Calculated properties

* pristine TiN(100), reaction MoCl5 → MoCl4* + Cl* at a full inhibitor layer of hexafluoroacetylacetone (enol) (bound by Hhfac → C5HO2F6* + ½ H2; 2.8 per nm²), cell footprint 1.78 nm²: r²SCAN+rVV10 (remark: an unconfirmed saddle) atoms-in-molecules (AIM) charge of the reacting Ti atom at the transition state 1.91 e, atoms-in-molecules (AIM) charge of the reacting Mo atom at the transition state 1.88 e, atoms-in-molecules (AIM) charge of the reacting Cl atom at the transition state -0.70 e